crystalline W3NbC4 on amorphous HfO2 with 4.5 O/nm² between them / r²SCAN (remark: a learned potential made the glass) / Φ_m of the separated electrode: 5.329 eV
a-Al2O3–largely disordered Zn3Ca interface, with 7 O/nm² at the interface / r²SCAN (remark: a learned potential made the glass) / Φ_m of the separated electrode: 3.019 eV
a-HfO2–crystalline ReRu interface, with 2 O/nm² at the interface / r²SCAN (remark: a learned potential made the glass) / Φ_m of the separated electrode: 5.341 eV / ideal work of separation with unrelaxed surfaces: 1.923 J m⁻²
Pd on amorphous HfO2 / r²SCAN (remark: a learned potential made the glass) / Φ_m of the separated electrode: 4.924 eV / ideal work of separation with unrelaxed surfaces: 1.272 J m⁻²
a-ZrO2–largely disordered AlZr interface / r²SCAN (remark: a learned potential made the glass) / Φ_m of the separated electrode: 3.594 eV / ideal work of separation with unrelaxed surfaces: 3.649 J m⁻²
a-ZrO2–Cu interface / r²SCAN (remark: a learned potential made the glass) / Φ_m of the separated electrode: 4.326 eV / ideal work of separation with unrelaxed surfaces: 1.180 J m⁻²
Cd on amorphous ZrO2 / r²SCAN (remark: a learned potential made the glass) / Φ_m of the separated electrode: 3.859 eV / ideal work of separation with unrelaxed surfaces: 0.419 J m⁻²
a-HfO2–crystalline TaN interface, with 2 O/nm² at the interface / r²SCAN (remark: a learned potential made the glass) / Φ_m of the separated electrode: 5.780 eV / ideal work of separation with unrelaxed surfaces: 2.310 J m⁻²
Cd3Nb on amorphous ZrO2 / r²SCAN (remark: a learned potential made the glass) / Φ_m of the separated electrode: 3.840 eV / ideal work of separation with unrelaxed surfaces: 0.753 J m⁻²
Cr3Pt on amorphous Al2O3 / r²SCAN (remark: a learned potential made the glass) / Φ_m of the separated electrode: 4.172 eV / ideal work of separation with unrelaxed surfaces: 2.292 J m⁻²
a-ZrO2–crystalline Zr3TaN4 interface, with 7 O/nm² at the interface / r²SCAN (remark: a learned potential made the glass) / Φ_m of the separated electrode: 5.187 eV
LaTc on amorphous Al2O3 / r²SCAN (remark: a learned potential made the glass) / Φ_m of the separated electrode: 2.609 eV / ideal work of separation with unrelaxed surfaces: 2.174 J m⁻²